First-principles data

With transition-state theory on rev-vdW-DF2//r2SCAN+rVV10, we obtain for the reaction O-H* + Ru(EtCp)2 → O-Ru(EtCp)* + EtCpH (Ru(EtCp)2 = bis(ethylcyclopentadienyl)ruthenium) at a full inhibitor layer of acetylacetone (enol) (bound by Hacac + OH* → C5H7O2* + H2O; 3.3 per nm²) on amorphous HfO2 with 6.7 OH per nm² (1.19 nm² cell, gas at 10 Pa) (remark: not checked against measurements; a higher saddle may lie on the way; a surface atom is drawn up, over an unknown barrier; an unconfirmed saddle; crowded by its periodic images; one patch of a glass that a learned potential made; with estimated vibrations) a Arrhenius activation energy of the reaction from the adsorbed state (250 °C) of 4.14 eV and a log10 of the rate constant of the reaction from the adsorbed state in s⁻¹ (250 °C) of -27.4. Calculations on vacant O site near the boundary between non-crystalline Al$_{2}$O$_{3}$ and non-crystalline InGaZn$_{4}$O$_{7}$ (6.4 Å into the amorphous InGaZn4O7 from interface 1, total charge +1, reaction: H in the O vacancy → the vacancy + H on a nearby anion) with hybrid DFT (HSE06) (remark: one path at one site in one model; not checked against measurements) yield a forward barrier of 0.97 eV. With r2SCAN+rVV10, we obtain for H2O2 adsorbed on Mo(110), with half a layer of O in threefold hollows (2×1) (coverage 0.89 per nm², intact) (remark: at best metastable, as a reacted form is lower in r2SCAN+rVV10) a deformation energy of the surface of 0.10 eV, a deformation energy of the adsorbate of 0.05 eV, an interaction energy of the deformed adsorbate and surface of -1.12 eV, a nonlocal dispersion term of the adsorption energy of -0.25 eV, a zero-point energy change on adsorption of 0.05 eV and a highest harmonic wavenumber of the adsorbate of 3580 cm-1. With transition-state theory with Eckart tunneling on r2SCAN-D4//ωB97X-D3(BJ), we obtain for the gas-phase reaction MoH2Cp2 + Si(NH2)3 → MoHCp2 + SiH(NH2)3 (second reactant: a molecular model of a K centre, which is a threefold Si with an unpaired electron; surface modeled: silicon nitride) (remark: not checked against measurements; overstated, as the saddle lies below the reactants) a log10 of the rate constant in cm³ molecule⁻¹ s⁻¹ (100 °C, high-pressure limit) of -10.7, a log10 of the rate constant in cm³ molecule⁻¹ s⁻¹ (200 °C, high-pressure limit) of -11.7, a log10 of the rate constant in cm³ molecule⁻¹ s⁻¹ (300 °C, high-pressure limit) of -12.3 and a log10 of the rate constant in cm³ molecule⁻¹ s⁻¹ (400 °C, high-pressure limit) of -12.7. With r2SCAN with semicore states, we obtain for an In atom (bonded to 5 O at 2.06 to 2.30 Å) in a-InGaZnO$_{4}$ at a low density of 4.75 g/cm³ (non-defective cell, melt-quench realization 6) (remark: such values missed their lab check, which had only other elements; a learned potential made the glass) a quadrupole coupling C_Q of ¹¹⁵In of -165 MHz. With ωB97X-D3(BJ), we obtain for gaseous W(C2H4)(CO)4⁺ (doublet, cation of: tetracarbonyl(ethylene)tungsten) a lowest Hirshfeld spin population on one carbonyl ligand of 0.02 and a highest Hirshfeld spin population on one carbonyl ligand of 0.18. With DFT (r2SCAN), we obtain for a Cl-for-O substitution in magnesium monoxide (net charge +1 e) (remark: such values missed their lab check) an initial-state O 1s binding-energy shift from the perfect crystal (mean over 9 atoms 3.0 Å from the defect's centre) of 0.47 eV and an initial-state O 1s binding-energy shift from the perfect crystal (mean over 2 atoms 4.3 Å from the defect's centre) of 0.48 eV. With DFT (r2SCAN), we obtain for 4H-SiC (P63mc) with As on 2.08% of the Si sites (1.0×10²¹ cm⁻³) (periodic array of neutral dopants, site beside 4 C (quasi-cubic), at the undoped r2SCAN lattice, site symmetry 3m, no spin-orbit coupling) (remark: not checked against measurements) a calculated band gap of the undoped host of 2.605 eV. With LAK on r2SCAN geometries, we obtain for an In atom (bonded to 5 O; 3.23 Å from the defect) at interstitial H (charge +1; as a hydroxyl; nearest metals Zn at 2.4 Å, Zn at 2.6 Å, Zn at 2.6 Å, In at 2.7 Å and Zn at 2.8 Å) in amorphous In-Zn oxide (In:Zn = 1:2) (remark: such values missed their lab check, which had only other elements; a learned potential made the glass) a quadrupole coupling C_Q of ¹¹⁵In of -186 MHz. Calculations on H migration by the interstitial mechanism in IrO2 (P42/mnm) with RPBE on rescaled r2SCAN geometries (remark: not checked against measurements) yield a migration barrier for diffusion along [001] (without zero-point energy) of 0.89 eV and a migration barrier for diffusion along [001] (with zero-point energy from r2SCAN) of 0.74 eV. Calculations on an unsupported 8-cation-layer (101) slab cleaved from ferroelectric o-ZrO$_{2}$ (Pca21) (polar axis: c, biaxial strain: -3%, adsorbates per 35 Å² cell: 1 OH⁻ (positive face) + 1 H⁺ (negative face)) with HSE06 on r2SCAN+rVV10 geometries (remark: not checked against measurements; rough, as the bare film leaves this phase) yield an energy change from the bare film (per pair of charges put on the faces, taking up H2O, negative if favorable) of -2.274 eV. Calculations on Cu (Fm-3m) (in tension along [100], other stresses relaxed) with DFT (r2SCAN) (remark: past the first instability in r2SCAN) yield a strain energy (at 35% tensile strain) of 378.0 meV/atom, a strain energy (at 37.5% tensile strain) of 421.2 meV/atom, a strain energy (at 40% tensile strain) of 464.3 meV/atom, a strain energy (at 42.5% tensile strain) of 507.0 meV/atom and a strain energy (at 45% tensile strain) of 548.8 meV/atom. Calculations on the gas-phase ligand exchange TaF5 + Al(CH3)3 → Ta(CH3)F4 + Al(CH3)2F with r2SCAN-D4//ωB97X-D3(BJ) (remark: not checked against measurements) yield a transition-state enthalpy at 298 K (relative to the separated reactants, singlet path, step 2 of 2) of -75.6 kJ/mol. Calculations on Cl on O's site in amorphous In-Ga-Zn oxide (In:Ga:Zn = 1:1:2) (at an O site originally bonded to Zn at 1.97 Å, In at 2.12 Å, In at 2.17 Å, In at 2.30 Å) with DD-PBE0 (remark: a learned potential made the glass; not checked against measurements; one site in one model; includes a lasting rearrangement of the glass) yield a reaction energy of filling the O vacancy (negative if favourable) (from ½Cl2, charge 0 when empty and +1 when filled, Fermi level at the conduction band minimum) of -1.00 eV and a reaction energy of filling the O vacancy (negative if favourable) (from ½Cl2, charge +2 when empty and +1 when filled, Fermi level at the conduction band minimum) of -1.65 eV. Calculations on the gas-phase reaction Ru(chd)(CO)2 + Si(OH)(OSiH3)3 → RuH(OSi(OSiH3)3)(chd)(CO)2 (second reactant: a molecular model of a lone silanol; surface modeled: silica; chd: 1,3-cyclohexadiene) with PBE0-D3(BJ)//ωB97X-D3(BJ) (remark: not checked against measurements; part of the path wasn't followed, so the barrier may be higher) yield an activation enthalpy at 298 K (from separated reactants, singlet path) of 63.6 kJ/mol. With HSE06//r2SCAN+rVV10, we obtain for the rearranged hydroxylated (OH-terminated) hexagonal La$_{2}$O$_{3}$(0001) surface at an adsorbed HCl coverage of 5.0 nm⁻² (surface unit cell of 1.20 nm²) (remark: a rebuilt layer, which a real surface needn't reach) a shift of the vacuum level from the unmodified surface (against the potential deep in the slab) of 3.15 eV.